SiH2CH3 adsorbed on Si-terminated PtSi(011) (axes b < a < c) precovered with 4.4 PF3 per nm², 1.58 nm² cell / rev-vdW-DF2 (remark: the layer rearranges into a lower form than its reference; the search may have missed a lower arrangement of the layer) / shortest bond from adsorbate Si to surface Si 2.39 Å / C-H bond length within the adsorbate 1.10 Å / C-Si bond length within the adsorbate 1.88 Å / longest Si-H bond length within the adsorbate 1.50 Å